First-principles data

Zn on Nb's site in amorphous NbN, mean over sites
functional: r2SCAN meta-GGA
remark: not checked against measurements; a learned potential made the glass; only 1 site gave a value; sites were chosen for an easy hop of the host's atom
binding energy of the solute–V_Nb pair at neighbouring sites (positive = bound): 0.10 eV
Em into a neighbouring V_Nb: 0.14 eV
activation energy of the vacancy hop relative to that of Nb itself (difference in barriers minus vacancy binding): -1.96 eV